Computed values

bare non-crystalline InGaZnO4, Al atom (in CH3AlCl; bonded to C and Cl, and to 2 O of the surface) of reacted AlMe2Cl (split into CH3AlCl (on O) and CH3 (on O)), surface concentration Γ = 0.86 nm⁻² by r2SCAN on r2SCAN+rVV10 geometries (remark: one small patch, and a learned potential made the glass; other products may be lower) -> Al Bader charge (ground state) 2.38 e, Bader charge on core-ionised Al, counting the hole's positive charge 2.63 e, increase in the adsorbate's Bader electron population with the core hole (an overestimate of the charge transfer) 0.25
low quartz (silica), Ga_Si-P_Si associate, charge -1, spin 1/2, about C1 symmetry, nucleus: O with 1 P at 1.54 Å and 1 Ga at 1.83 Å, 1.54 Å from the atom with the most spin by DFT-HSE06 (remark: this charge is never the stable one) -> atomic p spin population ρp (PAW sphere) 0.026 electrons
cobalt disilicide (space group No. 225), solute Ge atoms, chemical potentials bounded by the elemental phases or spontaneous vacancy formation, competing compounds not considered by DFT-r2SCAN (remark: not checked against measurements; a lower, disordered structure isn't counted; this route is in doubt) -> Co-rich equilibrium activation enthalpy of interstitial diffusion, with its most stable site as the zero of energy 4.95 eV, Si-rich equilibrium activation enthalpy of interstitial diffusion, with its most stable site as the zero of energy 4.34 eV
reaction MoBr4(g) + 2 chd(g) → Mo(s) + 2 C6H6(g) + 4 HBr(g), chd: 1,3-cyclohexadiene by ωB97M(2) with measured sublimation enthalpies (remark: the same calculation in ωB97M-V missed its lab check) -> reaction enthalpy at 298 K -0.36 eV
4-layer stack of BN in Ab Bc Cb Ac stacking, atomic planes listed from the bottom, A/B/C for anions and a/b/c for cations by r2SCAN+rVV10 -> unit-cell parameter frozen at the single-layer value 2.498 angstrom
GaN (wurtzite), Gd content 16.7% of cation sites, (0001) film, biaxial strain ε = -2%, one Ga40Gd8N48 quasirandom cell, no domain walls by DFT-r2SCAN (remark: the same calculation in r2SCAN+rVV10 missed its lab check) -> d33,f (clamped film, out-of-plane) 2.21 pm/V
freestanding (111) membrane of 5 cation layers taken from the rhombohedral R3 polymorph of HfO2, indexed on a 5.1 × 5.1 × 5.1 Å cell, 1×2 cell, with 1 × (O²⁻ added on the positive face and O²⁻ taken off on the negative face) per 88 Å² cell, faces named by its polarization as cut by one-shot HSE06 on r2SCAN+rVV10 orbitals and geometries (remark: not checked against measurements; the film left that phase as it relaxed, and what it became depends on the search; the k-mesh can miss a band edge) -> surface ionization energy at the positive end of the polarization 7.70 eV, ionization potential of the negatively polarized surface 7.68 eV, electron affinity (EA) on the face with positive polarisation charge 2.03 eV, electron affinity χ of the negatively poled surface 2.01 eV, calculated E_gap (counting any surface states) 5.66 eV
amorphous Si28B24N54C8H10 cell representing SiBCN with 8 at.% H, reaction Si-N + H2 → Si-H + H-N of one molecule with one Si-N bond, for a single typical 1.77 Å bond, target Si 4-fold coordinated by N, leaving N attached to 1 B and 2 Si at 110° and 130° to the bond by r2SCAN+rVV10 (remark: not checked against measurements; the glass is a bond-switching model; this glass's gap and easiest reactions may be those of defects) -> relative energy ΔE of the reactant complex (free gas + empty glass = 0) -0.17 eV
CrB-type calcium monosilicide (space group No. 63), (110) single crystal, transport along [001], fully diffuse surface scattering (p = 0) by r2SCAN + a Boltzmann size-effect model (remark: not checked against measurements; its bulk resistivity comes from a calculation that missed its lab check) -> 295 K resistivity of a square nanowire, 5 nm × 5 nm cross-section 52.2 uOhm cm, 295 K resistivity of a square nanowire, 10 nm × 10 nm cross-section 38.3 uOhm cm, 295 K resistivity of a square nanowire, 20 nm × 20 nm cross-section 31.0 uOhm cm
NH3(a) + O(a) → NH2(a) + OH(a) reaction on the Si-terminated (10-11) slab of hexagonal MoSi2 by harmonic transition-state theory on optB88-vdW//rev-vdW-DF2 (remark: the same calculation in rev-vdW-DF2 missed its lab check on barriers) -> lg(k_rev/s⁻¹) at 300 °C, site-normalised, unit coverages 9.3
interstitial hydrogen near the SiO2-on-Si0.75Ge0.25(110) interface, Si0.75Ge0.25 strained to Si, 0.6 Å into the Si0.75Ge0.25 from interface 2, bonded to 1 O at charge +1, bonded to 1 Si at charge -1 by DFT-HSE06 (remark: one site in one model; its depth differs with its charge; this method missed its lab check) -> U_eff = E(q+1) + E(q−1) − 2E(q) at q = 0 -0.61 eV
the aqueous conversion of [NbO(C4H4O6)(OH)2]⁻ (distorted octahedral, singlet, ligand bound by 1 alcohol OH and 2 carboxyl O, protonated at alcohol O and coordinated alcohol O) to [NbO(C4H4O6)(OH)2]⁻ (octahedral, singlet, ligand bound by 1 alcohol O and 2 carboxyl O, protonated at alcohol O and carboxyl O), ligand, in any protonation state: L-tartrate by PBE0-D3(BJ)/SMD//B3LYP-D4 with no outer waters (remark: not checked against measurements) -> ΔG° at 25 °C -2.3 kJ mol⁻¹
SiH3(NiPr2) adsorbed on monolayer WSe2 (freestanding), adsorbed without dissociation, 0.66/nm² by RPBE-D3//r2SCAN+rVV10 (remark: not checked against measurements) -> energy of adsorption, negative when adsorption is favorable -0.63 eV
two-atom system of uncharged He and Ne in free space, lowest potential curve found, separated-atom asymptote set to zero by scalar-relativistic r2SCAN (remark: this method missed its lab check on noble gases' repulsion below 80 eV) -> interaction potential at an internuclear distance of 0.05 Å 4238.1 eV, interaction potential at an internuclear distance of 0.07 Å 2733.0 eV, interaction potential at an internuclear distance of 0.1 Å 1661.2 eV, interaction potential at an internuclear distance of 0.125 Å 1185.3 eV, interaction potential at an internuclear distance of 0.15 Å 880.1 eV, interaction potential at an internuclear distance of 0.2 Å 521.2 eV
AlMe2Cl adsorbed on W(110), with half a layer of O in threefold hollows (2×1), coverage 0.88 per nm², reacted: split into AlCH3Cl (on O) and CH3 (on W), 1 Al-C bond opened by r2SCAN+rVV10 (remark: not checked against measurements; counts from the monomer, though the vapour can be largely dimers; other products may be lower) -> energy of reactive adsorption from the gas phase, negative for exothermic adsorption -2.40 eV
B1 zirconium nitride, v_N-mediated S_N diffusion, path: the lowest for long-range travel by RPBE (remark: a rival form or path lies close; not checked against measurements) -> lowest principal value of the elastic dipole difference, saddle point minus orientation-averaged ground state (positive = expansive) -13.3 eV, second-largest eigenvalue of the migration dipole tensor P_sad − ⟨Pgs⟩, ground state averaged over its orientations, positive sign for dilation 4.1 eV, maximum eigenvalue of the elastic dipole difference P_saddle − ⟨Pgs⟩, with ⟨ ⟩ the average over orientations (positive = expansive) 29.1 eV
clean RuAl(110) slab, surface Ru atom (bonded to 6 Al and 4 Ru, and to Br of the adsorbate; 0.1 Å above the adsorbate-free surface's top heavy atom; one of 2 alike) beside intact adsorbed SiBr4, surface concentration Γ = 1.00 nm⁻² by r2SCAN ΔSCF on r2SCAN+rVV10 geometries (remark: its lab check passed, but had no case like this; its calibration, in a metal, may not carry over; at best metastable, as a reacted form is lower) -> EB(Ru 3d5/2) (EF = 0, calibrated to one experimental line) 278.68 eV
HfAl (space group No. 63) by r2SCAN + defect scattering theory (remark: not checked against measurements) -> dilute-limit residual resistivity increase per at.% of excess Hf, off-stoichiometry accommodated by Hf antisites on the Al sublattice 32.7 uOhm cm, dilute-limit residual resistivity increase per at.% of excess Al, off-stoichiometry accommodated by Al antisites on the Hf sublattice 29.7 uOhm cm
gas-phase reaction SiMe3(NMe2) + HF → SiMe3F + HNMe2 by transition-state theory on CCSD(T)//PBE0-D3(BJ) (remark: not checked against measurements; the barrier from the reactants' complex may be much higher) -> log10 of the pseudo-first-order rate constant in s⁻¹ at 100 Pa of co-reactant and 200 °C 0.1, log10 of the pseudo-first-order rate constant in s⁻¹ at 100 Pa of co-reactant and 300 °C 0.4, log10 of the pseudo-first-order rate constant in s⁻¹ at 100 Pa of co-reactant and 400 °C 0.6
gaseous GeMeF2⁺, singlet, cation of: difluoro(methyl)germanium by ωB97X-D3(BJ) -> net Hirshfeld charge on the Ge atom 0.97 e, Hirshfeld charge on the CH₃ ligand 0.27 e, charge on each fluorine atom by Hirshfeld partitioning -0.12 e
gas-phase reaction InH3(AsH3) → InH3 + AsH3 by a collision-limit estimate on PBE0-D3(BJ) (remark: not checked against measurements) -> upper-limit estimate of log10(k∞ / s⁻¹) at T = 200 °C 11.8, upper-limit estimate of log10(k∞ / s⁻¹) at T = 300 °C 12.5, upper-limit estimate of log10(k∞ / s⁻¹) at T = 400 °C 12.9
wurtzite GaN (space group P63mc), Ge on N's site, charge 0, spin 1/2, about C1 symmetry, nucleus: N with 4 Ga at 1.93 to 1.97 Å, 3.27 Å from the atom with the most spin by DFT-HSE06 -> ¹⁴N Fermi contact hyperfine constant 12.5 MHz, nitrogen-14 anisotropic hyperfine parameter (A∥ − a)/2 3.75 MHz, ¹⁴N quadrupole coupling constant e²qQ/h 0.38 MHz, asymmetry of the EFG tensor 0.01, integrated spin magnetization in the atom's Voronoi volume 0.072 electrons, s-orbital spin population in the atom's PAW sphere 0.005 electrons
gas-phase dissociation BMe2(OH2) → BMe2 + H2O by PBE0-D3(BJ)//ωB97X-D3(BJ) (remark: not checked against measurements) -> ΔE_diss(0 K) 0.23 eV
tetragonal (P42/nmc) ZrO2 with In on 12.5% of the cation sites and Ta on 12.5% of the cation sites, stress-free, one quasi-random Zr24In4Ta4O64 cell by r2SCAN+rVV10 (remark: this method missed its lab check) -> mean static relative permittivity at constant strain 55.8, lowest principal static κ at fixed strain 18.9, ε2^S (static, ε1^S ≤ ε2^S ≤ ε3^S, principal values) 63.5, maximum principal static dielectric constant, strain-clamped 84.9